Simulation summary

We ran DFT-r2SCAN on FeCo2NiB4 in Amm2 (+2.4% uniaxial strain along [001]) and found that its magnetic moment is 0.10 μB/atom.